- gas-phase reaction MoF5(NiPr2) → MoF5 + NiPr2: a collision-limit estimate on ωB97M-V//PBE0-D3(BJ) (remark: not checked against measurements; unsure, as CCSD(T) disagrees) log10 of the upper limit to the high-pressure-limit rate constant (s⁻¹) at 200 °C 1.7, log10 of the upper limit to the high-pressure-limit rate constant (s⁻¹) at 300 °C 5.0, log10 of the upper limit to the high-pressure-limit rate constant (s⁻¹) at 400 °C 7.3